Calculated properties

crystal; space group; method; density of states within about 0.2 eV of the Fermi energy [states/eV per atom]
InBiAu; F-43m; LDA+SOC; 0.552